Calculated properties

GdP, (001) film, about 8 Å thick / GGA-PBEsol / density of states within about 0.2 eV of the Fermi energy: 0.088 states/eV per atom / spin polarization near the Fermi level: 62.67 % / largest local magnetic moment (spin contribution): 6.801 Bohr magnetons
intermetallic La3ZnIn2 [P4/mmm, tetragonal] / r2SCAN+rVV10+SOC / density of states within about 0.2 eV of the Fermi energy: 0.794 states/eV per atom
Y4SiSe3 [I4/mmm] / GGA-PBEsol / density of states within about 0.2 eV of the Fermi energy: 0.339 states/eV per atom / G_VRH: 49.78 GPa / VRH-averaged elastic modulus E: 124.2 GPa / elastic constant C11: 209.6 GPa / elastic constant C12: 21.73 GPa / elastic constant C13: 21.13 GPa
RhGe4 [P3121], (10-10) surface, 8.9 Å film / GGA-PBEsol / density of states within about 0.2 eV of the Fermi energy: 0.372 states/eV per atom
ruthenium iron iridium silicide RuFeIrSi [F-43m, cubic], (110)-oriented surface, 6.2 Å thick film / r2SCAN+rVV10 / density of states within about 0.2 eV of the Fermi energy: 0.554 states/eV per atom / spin polarization near the Fermi level: 14.36 % / largest local magnetic moment (spin contribution): 3.427 Bohr magnetons
NiSi2 [Fm-3m], (311) surface, 19.5 Å film / HSE06 / density of states within about 0.2 eV of the Fermi energy: 0.184 states/eV per atom
titanium rhodium arsenide TiRhAs [P-62m, hexagonal], (10-10)-oriented surface, 16.7 Å thick film / HSE06 / density of states within about 0.2 eV of the Fermi energy: 0.367 states/eV per atom
intermetallic Rh4PdGa5 [P4/mmm, tetragonal] / LDA / density of states within about 0.2 eV of the Fermi energy: 0.356 states/eV per atom
holmium thallium sulfide HoTlS2 [R-3m, rhombohedral] / WC (remark: not the ground state) / density of states within about 0.2 eV of the Fermi energy: 4.014 states/eV per atom / mean Fermi velocity ⟨vF⟩: 0.281 10⁵ m/s / spin polarization near the Fermi level: -98.64 % / largest local magnetic moment (spin contribution): 3.741 Bohr magnetons
TaRuRhGe [I-4m2] / HSE06 / density of states within about 0.2 eV of the Fermi energy: 0.101 states/eV per atom
intermetallic LaZnAl(100) [Pnma, orthorhombic], 11.5 Å thick film / HSE06 / density of states within about 0.2 eV of the Fermi energy: 0.493 states/eV per atom
Ba2Sr6Ca [C2/m], (100) surface, 12.5 Å film / GGA-PBEsol (remark: doubtful) / density of states within about 0.2 eV of the Fermi energy: 1.605 states/eV per atom
intermetallic Ba4Sr2Ca3(010) [C2/m, monoclinic], 4.7 Å thick film / r²SCAN (remark: doubtful) / density of states within about 0.2 eV of the Fermi energy: 1.735 states/eV per atom
intermetallic TiTcCoSn(110) [F-43m, cubic], 8.7 Å thick film / AM05 / density of states within about 0.2 eV of the Fermi energy: 0.828 states/eV per atom
tantalum tungsten molybdenum phosphide TaWMo2P4 [P3m1, trigonal], (11-20)-oriented surface, 4.8 Å thick film / r2SCAN+SOC / density of states within about 0.2 eV of the Fermi energy: 0.437 states/eV per atom
tantalum niobium carbide Ta2NbC3 [P-3m1, trigonal] / optB88-vdW / density of states within about 0.2 eV of the Fermi energy: 0.329 states/eV per atom
intermetallic TiV2Ru(110) [F-43m, cubic], 8.5 Å thick film / r²SCAN / density of states within about 0.2 eV of the Fermi energy: 1.178 states/eV per atom
TaPd2 [I4/mmm] / LDA / density of states within about 0.2 eV of the Fermi energy: 0.547 states/eV per atom / mean Fermi velocity ⟨vF⟩: 3.879 10⁵ m/s
InGeTe3 [P2_1/m, monoclinic] / GGA-PBEsol / density of states within about 0.2 eV of the Fermi energy: 0.357 states/eV per atom
IrCo [P-3m1] / GGA-PBEsol / density of states within about 0.2 eV of the Fermi energy: 0.976 states/eV per atom / mean Fermi velocity ⟨vF⟩: 3.841 10⁵ m/s / spin polarization near the Fermi level: 0.64 % / largest local magnetic moment (spin contribution): 1.630 Bohr magnetons
MnPSe4 [C2/m, monoclinic], 2D form, 2 layers thick / LDA / density of states within about 0.2 eV of the Fermi energy: 0.242 states/eV per atom / spin polarization near the Fermi level: -1.76 % / largest local magnetic moment (spin contribution): 2.573 Bohr magnetons
Y4ScAs5 [I4/m], (100) surface, 9.0 Å film / GGA-PBEsol / density of states within about 0.2 eV of the Fermi energy: 0.078 states/eV per atom
intermetallic TiNbMoAl [P4mm, tetragonal] / GGA-PBEsol / density of states within about 0.2 eV of the Fermi energy: 0.481 states/eV per atom / mean Fermi velocity ⟨vF⟩: 3.057 10⁵ m/s / G_VRH: 75.58 GPa / VRH-averaged elastic modulus E: 196.5 GPa / elastic constant C11: 275.4 GPa / elastic constant C12: 115.2 GPa
Ta2W, (001) film, about 10 Å thick, with Nb for the outermost Ta / HSEsol / density of states within about 0.2 eV of the Fermi energy: 0.622 states/eV per atom
Hf2TiN [Immm], (010) surface, 4.1 Å film / GGA-PBEsol / density of states within about 0.2 eV of the Fermi energy: 0.601 states/eV per atom
strontium gallium germanide Sr2Ga2Ge [C2/m, monoclinic], (010)-oriented surface, 8.4 Å thick film / vdW-DF-cx / density of states within about 0.2 eV of the Fermi energy: 0.652 states/eV per atom
intermetallic Mg3Ag2Ga4Al2(10-10) [P-3m1, trigonal], 7.6 Å thick film / vdW-DF-cx / density of states within about 0.2 eV of the Fermi energy: 0.387 states/eV per atom
intermetallic CaAu2In2, (100)-cut slab, about 9 Å thick, orientation given in the ordered crystal's axes, with silicon in place of the outermost indium / HSE06 / density of states within about 0.2 eV of the Fermi energy: 0.438 states/eV per atom
lanthanum cobalt antimonide LaCoSb2 [P4/nmm, tetragonal], (101)-oriented surface, 4.0 Å thick film / HSE06 / density of states within about 0.2 eV of the Fermi energy: 0.182 states/eV per atom / spin polarization near the Fermi level: 8.96 % / largest local magnetic moment (spin contribution): 1.928 Bohr magnetons
intermetallic RuCo2Ni2Al5 [P4mm, tetragonal] / GGA-PBEsol / density of states within about 0.2 eV of the Fermi energy: 0.457 states/eV per atom / spin polarization near the Fermi level: 6.75 % / G_VRH: 103.4 GPa / VRH-averaged elastic modulus E: 261.8 GPa / elastic constant C11: 270.1 GPa / elastic constant C12: 152.0 GPa
Sr2Pt2InSn3 [Cm], (010) surface, 8.9 Å film / r²SCAN / density of states within about 0.2 eV of the Fermi energy: 0.410 states/eV per atom
MoPt2Si2Ge(010) [Pmc2_1, orthorhombic], 9.3 Å thick film / HSE06 / density of states within about 0.2 eV of the Fermi energy: 0.363 states/eV per atom